{"formula": "S diffusion along the Σ19 (331)[1-10] symmetric tilt grain boundary in fcc Cu", "xc": "r²SCAN", "remark": "this method missed its lab check", "E_seg relative to the most stable bulk Cu site (negative = bound) [eV]": -0.66}